K2PbI4 (Pbam); HSEsol; magnetic moment 0.00 Bohr magnetons per atom
Zr3Au4Sn4 (P-43m); r2SCAN; E_f -0.49 eV atom⁻¹
ScNi3Cu2 (R3m); r2SCAN; bulk modulus B 165 GPa
SnNb7S16 (Pmma); r²SCAN+rVV10; E_f -1.07 eV atom⁻¹
LiGa2Al3Te2Se6 (C2); r²SCAN+rVV10; magnetic moment 0.00 Bohr magnetons per atom
ReN2 (P21/c); r2SCAN; E_f 0.75 eV atom⁻¹
La5YIr3 (Cm), (001) surface; r2SCAN; specific surface energy 0.31 J/m2
HgBeF4 (Cmcm); r2SCAN; E_f -2.54 eV atom⁻¹
MnHf2Te2 (I4/mmm); r2SCAN; calculated band-gap energy 0.00 eV
Sn4Os3O14 (Pnnm); r2SCAN; calculated smallest valence-to-conduction band separation at the same k-point 0.36 eV
Sc2Ru4SnTe (P4/mmm); r2SCAN; bulk modulus B 191 GPa
SrZr4C3N2 (R-3m), (0001) slab; r2SCAN; specific surface energy 1.52 J/m2